Calculated properties

We ran LAK on TaRu3 (Pm-3m) (+1% uniaxial strain along [110]) (remark: doubtful: the k-mesh, or the interpolation on it, may be too coarse) and found that its elastic strain energy is 1.225 meV/atom and its stress along the uniaxial loading direction (positive for tension) is 2.895 GPa.
We ran MACE-MPA-0+D3(BJ) (machine-learned potential) on Mo₃WS₈ (Imm2) (+2.4% biaxial strain in (010), no Poisson relaxation) and found that its elastic strain energy is 21.56 meV/atom and its mean in-plane normal stress in the tension-positive convention is 7.539 GPa.
We ran GGA-PBEsol on TiZrHf₂O₈ (Pm) (uniaxial [010] strain of -1.6%) and found that its elastic strain energy is 2.119 meV/atom and its stress along the uniaxial loading direction (positive for tension) is -3.582 GPa.
When SnSi₂Ge₃ (P3m1) (ε_biax = +1% in the (0001) plane) is calculated with PET-OMAD-S (machine-learned potential), the elastic strain energy is 1.896 meV/atom and the mean in-plane normal stress in the tension-positive convention is 1.281 GPa.
When Sn3Ge4Si3 (Cm) (+1% biaxial strain in the (11-20) plane) is calculated with GFN1-xTB (tight binding), the elastic strain energy is 1.742 meV/atom and the mean in-plane normal stress in the tension-positive convention is 1.125 GPa.
We ran MACE-MPA-0+D3(BJ) (machine-learned potential) on beta-GaS (ε_biax = +2% in the (0001) plane) and found that its elastic strain energy is 7.485 meV/atom and its mean in-plane normal stress in the tension-positive convention is 2.546 GPa.
When a sheet of PdPtSe2S2 (+0.75% uniaxial strain along a shortest lattice vector) is calculated with GGA-PBEsol, the elastic strain energy is 0.412 meV/atom and the σ_2D (uniaxial, tensile positive) is 0.389 N/m.
We ran GFN1-xTB (tight binding) on Ti₆HfN₇ (I4/mmm) (ε_biax = -2% in the (001) plane) and found that its elastic strain energy is 10.20 meV/atom and its mean in-plane normal stress in the tension-positive convention is -9.788 GPa.
When Mn₃TeO₆ (R3̄) (ε_biax = +2% in the (0001) plane) is calculated with MACE-MPA-0 (machine-learned potential) (remark: not the ground state), the elastic strain energy is 6.202 meV/atom and the mean in-plane normal stress in the tension-positive convention is 3.852 GPa.
When CdCa₂GeO₅ (Pmm2) (strained +3% in shear between [100] and [001]) is calculated with GGA-PBE, the elastic strain energy is 0.414 meV/atom and the τ is 0.224 GPa.
We ran CHGNet 0.3.0+D3(BJ) (machine-learned potential) on Al4TeSe2S (P3m1) (+1.5% biaxial strain in the (0001) plane, other dimensions held) and found that its elastic strain energy is 3.212 meV/atom and its mean in-plane normal stress in the tension-positive convention is 1.339 GPa.
We ran PBE+D3(BJ) on GaIn₅Te₂Se₄ (P3m1) (+3.6% biaxial strain in (0001), no Poisson relaxation) (remark: doubtful) and found that its elastic strain energy is 17.89 meV/atom.
When SrPbTi2O6 (P4/mmm) (+2.4% biaxial strain in the (001) plane) is calculated with r²SCAN, the elastic strain energy is 14.86 meV/atom and the mean in-plane normal stress in the tension-positive convention is 7.861 GPa.
When rhombohedral BaTiO3 (R3m) (+4.5% shear strain between [0001] and [11-20]) is calculated with rigid-ion Morse (force field) (remark: doubtful), the elastic strain energy is 6.164 meV/atom and the τ is 3.425 GPa.
When Mo₂W₃Si₁₀ (Fmmm) (uniaxial [100] strain of +3%) is calculated with PET-MAD-S 1.6 (machine-learned potential), the elastic strain energy is 15.36 meV/atom and the stress along the uniaxial loading direction (positive for tension) is 11.98 GPa.
When SrC₂N₂Se₂ (C2/c) (ε = -3.6% along [001], all other strain components zero) is calculated with PET-MAD-S 1.6 (machine-learned potential), the elastic strain energy is 3.985 meV/atom and the stress along the uniaxial loading direction (positive for tension) is -1.812 GPa.
We ran GGA-PBE on Ga₄Pt₄YLa (P4mm) (ε_biax = -2% in the (001) plane) (remark: doubtful: it includes the strain energy of another functional's geometry) and found that its elastic strain energy is 16.46 meV/atom.
We ran SevenNet-0 (machine-learned potential) on La2Ti2O7 (Cmc21) (+1.5% shear strain between [001] and [100]) and found that its elastic strain energy is 0.819 meV/atom and its τ is 1.336 GPa.
When WO₃ (Cmcm) (ε = -3% along [100], all other strain components zero) is calculated with r²SCAN, the elastic strain energy is 10.90 meV/atom and the stress along the uniaxial loading direction (positive for tension) is -8.293 GPa.
We ran GGA-PBE on AlGaIn₂Se₆ (R3) (ε = -1.5% along [112̄0], all other strain components zero) and found that its elastic strain energy is 1.800 meV/atom and its stress along the uniaxial loading direction (positive for tension) is -1.556 GPa.
When galena (PbS) (ε_biax = +1% in the (001) plane) is calculated with GGA-PBE, the elastic strain energy is 2.204 meV/atom and the mean in-plane normal stress in the tension-positive convention is 1.288 GPa.
We ran PET-MAD-S 1.6 (machine-learned potential) on Ti₂SrBaO₆ (Fm3̄m) (+3% biaxial strain in (111), no Poisson relaxation) and found that its elastic strain energy is 27.47 meV/atom and its mean in-plane normal stress in the tension-positive convention is 11.19 GPa.
We ran MACE-MPA-0 (machine-learned potential) on Sn₂CdPb₃S₆ (Cmmm) (ε_biax = +1.5% in the (100) plane) and found that its elastic strain energy is 3.937 meV/atom and its mean in-plane normal stress in the tension-positive convention is 1.566 GPa.
When Al₂RhRu₃Ti₂ (P4/mmm) (ε_biax = +2% in the (001) plane) is calculated with PET-OMAD-S (machine-learned potential), the elastic strain energy is 13.22 meV/atom and the mean in-plane normal stress in the tension-positive convention is 7.591 GPa.
We ran MACE-MPA-0 (machine-learned potential) on Al₃Zr₄C₆ (P6₃/mmc) (uniaxial [0001] strain of +1.5%) and found that its elastic strain energy is 2.746 meV/atom and its stress along the uniaxial loading direction (positive for tension) is 4.702 GPa.
We ran MACE-MPA-0+D3(BJ) (machine-learned potential) on Ba2SrTi3O9 (P3m1) (+2% uniaxial strain along [1-100], other dimensions held) and found that its elastic strain energy is 4.080 meV/atom and its stress along the uniaxial loading direction (positive for tension) is 4.929 GPa.
When R8 Ge (R-3) (+3% biaxial strain in the (0001) plane, other dimensions held) is calculated with Tersoff (force field), the elastic strain energy is 50.69 meV/atom and the mean in-plane normal stress in the tension-positive convention is 6.054 GPa.
When HgKRbO₂ (I4mm) (ε = +2.4% along [001], all other strain components zero) is calculated with GGA-PBE, the elastic strain energy is 2.638 meV/atom and the stress along the uniaxial loading direction (positive for tension) is 1.520 GPa.
When In₂PAs (Cm) (ε_biax = +0.8% in the (001) plane) is calculated with GGA-PBEsol, the elastic strain energy is 1.234 meV/atom and the mean in-plane normal stress in the tension-positive convention is 0.948 GPa.
We ran PET-OMat-S (machine-learned potential) on Fe₂Mn (P3̄m1) (ε_biax = -1% in the (0001) plane) and found that its elastic strain energy is 2.914 meV/atom and its mean in-plane normal stress in the tension-positive convention is -4.255 GPa.
When VNbTaN₃ (P3m1) (ε_biax = +1.2% in the (0001) plane) is calculated with SevenNet-0 (machine-learned potential), the elastic strain energy is 6.461 meV/atom and the mean in-plane normal stress in the tension-positive convention is 7.974 GPa.
When AlInCu₂O₄ (C2/m) (ε = +1% along [100], all other strain components zero) is calculated with GGA-PBEsol, the elastic strain energy is 1.141 meV/atom.